Computed values

Calculations on monoclinic Co1 Na1 O4 Ti1 (space group P2_1/m) with r2SCAN yield a volume of 11.4 Å³ per atom. Calculations on monoclinic Cu1 O12 Sr4 Ta3 (space group P2_1/c) with r2SCAN yield a heat of formation of -3.03 eV per atom. With r2SCAN, we obtain for orthorhombic C2 Sc1 W1(102) (space group Pnma) a specific surface energy of 1.99 J/m^2. With r2SCAN+rVV10, we obtain for vacancy-ordered double perovskite cesium hafnium iodide(111) (against: water) (remark: about 0.5 eV more on a face of like energy) an ionization potential (semilocal DFT) of 5.75 eV and an electron affinity χ from a semilocal functional of 3.34 eV. With r2SCAN, we obtain for PbGaSbO4 (space group P42/m) a modulus of rigidity (G) of 22 GPa and a Young's modulus E of 61 GPa. Calculations on Ni8Cu3In4Sn4 (space group Amm2) with r2SCAN yield a heat of formation of -0.11 eV per atom. Calculations on K3TaNb2O9 (space group P-3) with HSE06 yield a calculated band gap of 5.55 eV. Calculations on tetragonal La1 P1 S4 (space group I4_1/acd) with r2SCAN yield a bulk modulus B0 of 36 GPa.